Within r2SCAN+rVV10, rhombohedral S2W is found to have a lattice parameter a of 3.172 Å, a length of lattice vector c of 18.71 Å, a density of 7.576 g/cm^3, a mean nearest-neighbor separation of 2.407 Å and a mean S–neighbor distance (3 nearest neighbors) of 2.407 Å. Measurements on it find a = 3.149, c = 18.434 Å (3R) and a density of 7.73 g/cm³ (3R).
CdIn2SnN4 [I-42m] was studied in DFT-PBEsol, where its softest optical mode frequency at q = 0 (negative if unstable) equals 106.2 cm^-1.
PtRu [P4/nmm, #129] was studied in DFT-r2SCAN, where its softest optical mode frequency at q = 0 (negative if unstable) equals 89.91 cm^-1, its basal-plane resistivity due to electron-phonon scattering at 300 K equals 7.797 μΩ·cm, its phonon-limited electrical resistivity ρ_c at 300 K equals 14.76 μΩ·cm, its dimensionless electron–phonon coupling λ_el-ph equals 0.471 and its electron mean free path at 300 K equals 7.537 nm.
Te2TlY [R3m, #160] was studied in r2SCAN+rVV10, where its hole effective mass (harmonic mean over directions) equals 0.237 m_e.
Within DFT-PBEsol, Cr2Rh9W [P-3m1, #164] is found to have a stiffness matrix element C13 of 137.5 GPa, a stiffness matrix element C33 of 576.2 GPa, a stiffness matrix element C44 of 158.4 GPa, a largest on-site spin moment of 1.971 Bohr magnetons, a Poisson's ratio (Voigt–Reuss–Hill average) of 0.241 and a polycrystalline longitudinal elastic wave velocity v_l of 6.459 km/s.
LaCu2Ga3 [P6/mmm] (-1.6% biaxial strain in the (10-10) plane) was studied in HISS, where its average volume per atom equals 17.2 A^3/atom.
BaIrGa2 [R-3m] was studied in DFT-r2SCAN, where its ΔE_f equals -0.58 eV per atom.
Within LDA+U, O9Sn2Sr3Ti [P-3m1, #164] is found to have an average volume per atom of 12.7 A^3/atom.